{"compound": "Sc2Mg2Ag3Zn", "space_group": "P-4m2, No. 115", "method": "r²SCAN", "atomic volume [Å^3/atom]": 19}